Cs1 O5 Se1 V1 (space group P2<sub>1</sub>)
functional: r2SCAN
calculated energy gap: 3.4 eV